Computed values

Compound & System & Functional & Remark & Result \\
\hline
interstitial W in amorphous Si$_4$O$_5$N$_2$ & E$_F$ halfway between the valence and conduction band edges & r²SCAN+rVV10 on r²SCAN geometries & not checked against measurements; a learned potential made the glass; no lower charge was tried & stable charge state q 0.00 e \\
amorphous Ga-Zn-O with Ga:Zn = 1:5 & O atom (neighbours Zn at 1.94 Å (which has 4 O), Zn at 1.97 Å (4 O), Zn at 1.98 Å (4 O), Zn at 2.05 Å (3 O); 2.85 Å from the defect) at an O vacancy (charge 0; the missing O was bonded to 4 Zn; nearest metals Zn at 1.3 Å, Zn at 1.7 Å, Zn at 1.8 Å, Zn at 2.9 Å and Zn at 3.5 Å), broadening width 1 eV, energies corrected to reproduce the experimental peak in ZnO & r²SCAN with half a core hole & not checked against measurements; a learned potential made the glass & X-ray absorption cross-section σ at O K-edge peak 1 of 2 1.19 Mb; absolute height of the 2nd of 2 peaks in the oxygen K-edge absorption spectrum 0.69 Mb \\
amorphous indium gallium zinc oxide with an atomic ratio of In:Ga:Zn = 1:3:2 & O atom (neighbours Ga at 1.93 Å (which has 4 O), Ga at 1.93 Å (4 O), Zn at 1.99 Å (4 O), Zn at 2.16 Å (4 O); 1.76 Å from the defect) at an O vacancy (charge +2; the missing O was bonded to 1 In, 1 Ga and 2 Zn; nearest metals Ga at 2.0 Å, Zn at 2.1 Å, Zn at 2.5 Å, In at 2.7 Å and Ga at 3.5 Å) & r²SCAN with a full core hole & such values missed their lab check; a learned potential made the glass; includes a lasting rearrangement of the glass & E$_{onset}$(with defect) − E$_{onset}$(without defect) for the same atom's O K-edge absorption 0.45 eV; O K-edge XAS centroid shift vs. the same atom in the defect-free structure -0.12 eV \\
amorphous In-Zn-O with In:Zn = 1:2 & In atom (bonded to 6 O; 2.57 Å from the defect) at interstitial H (charge +1; as a hydroxyl; nearest metals Zn at 2.2 Å, Zn at 2.5 Å, In at 2.6 Å, In at 2.6 Å and In at 2.8 Å) & LAK on r²SCAN geometries & such values missed their lab check, which had only other elements; a learned potential made the glass & quadrupole coupling constant C_Q of ¹¹⁵In -101 MHz \\
a regular Ge-Ge bond with added O near the interface of nitrided GeO2 on Ge(001) & 1.1 Å into the Ge from interface 2 & DFT-HSE06 & one site in one model; one charge is only metastable; the defect moves or rebonds away from this site; its rebonding leaves an atom further out short of a bond; this method missed its lab check & Fermi energy relative to the Ge VBM at which charge states +2 and 0 are equally stable -0.46 eV \\
amorphous Al2O3 between Mo(110) electrodes with 6.2 more O per nm² & O atom (bonded to 1 Al at 1.77 Å and 3 Mo at 2.08 to 2.22 Å; 3.2 Å from the defect's centre; 1.3 Å outside the electrode's outer plane) at C on O's site (0.9 Å outside the electrode's outer plane) in a stack & LAK ΔSCF on r²SCAN geometries & atoms' shifts narrowly missed their lab check; one small model of the interface; the stack has a lower, rebuilt form; includes a wider rearrangement of the stack; atoms move off their sites; the shift's zero is unsure by a few tenths of an eV & E$_B$(O 1s) − ⟨E$_B$⟩(O 1s in defect-free amorphous Al$_2$O$_3$, 3–5.5 Å from the metal) -0.95 eV \\
amorphous SiO$_2$ with a surface F coverage of 4.1 nm⁻² & etch step (*O)2SiF2 + CH3F(g) → (*O)SiF3 + *OCH3 (CH3F breaking the Si-O back bond; once the site has reacted with 1 HF), site: Si, initial bonds: F 1.56 Å, F 1.57 Å, O 1.60 Å, O 1.60 Å, bond broken: 1.60 Å, cell area: 1.45 nm² & r²SCAN+rVV10 & one edge is a state of the slab's back; one patch of a glass that a learned potential made; one site of one small amorphous model; the surface is metastable, as it has a lower form & slab valence band maximum (VBM) including surface states, relative to vacuum, before reaction -8.84 eV; lowest unoccupied level of the slab relative to the vacuum level before reaction -2.33 eV \\
SrTiO$_3$ with an amorphous structure & reaction Sr-O + H2 → Sr-H + H-O of one molecule with one Sr-O bond, one representative 2.36 Å Sr–O bond, attacked Sr bonded to 8 O, leaving O bonded to 1 Ti and 3 Sr at 102°, 110° and 118° to the bond, molecule beside it, before reaction & r²SCAN+rVV10 & a learned potential made the glass & QTAIM charge of the attacked Sr center 1.62 e; leaving O Bader charge -1.28 e; Bader charge of the molecule-derived attacking H 0.00 e; net Bader charge on the transferring H -0.03 e \\
adsorbate-free W(110) surface & ordered monolayer of the alcohol C10H5F17O (R-OH → RO* + ½ H2, R = 1H,1H,2H,2H-perfluorodecyl) & optB88-vdW on rev-vdW-DF2 geometries & not checked against measurements; a small difference, which magnifies errors & ΔE per added molecule (2.36 → 2.83 molecules/nm², ΔE < 0 favorable) -3.0 eV; ΔE per added molecule (2.83 → 3.54 molecules/nm², ΔE < 0 favorable) -2.5 eV \\
interstitial Pd in a-SiN:H with 20 at.% H & charge state 0, averaged over the lowest-energy site in each cell & DFT-r2SCAN & this method missed its lab check; the glass is a bond-switching model; the guest binds to a flaw of the glass in some cells & shortest interatomic distance from Pd 1.76 Å \\
IrO$_3$ adsorbate on Ir(100) & - & RPBE//rev-vdW-DF2 & the same calculation in rev-vdW-DF2 missed its lab check; some starts fell apart, so it may be short-lived & adsorption energy ΔE$_{ads}$ (exothermic negative) -2.46 eV; formation energy (reference species: Ir(s), H$_2$O(g), H$_2$(g)) 3.52 eV \\
hydroxylated monoclinic ZrO$_2$(001) slab carrying 7.5 bridging OH groups per square nanometer & band of the O-H stretch of OH bonded to two Zr (4 modes per cell), in-plane cell area of 1.1 nm² & rev-vdW-DF2 & - & mean bond distance of the stretching bonds 0.971 Å \\